Calculated properties

HSE06 gives SrLaPt2P2 (space group P-3m1) a calculated band gap E_g of 0.0 eV.
HSE06+D3(BJ) gives Hf3Ta2S6Se4 (space group Cm, no. 8) a calculated band gap E_g of 0.0 eV.
HSE06 predicts that a (010) slab of SrTeF6 (space group C2/m, no. 12) (9.5 Å film) has a calculated band gap E_g of 4.5 eV.
evGW@r2SCAN predicts that Sb2Se5 (space group C2/m, no. 12) has a calculated band gap E_g of 1.4 eV.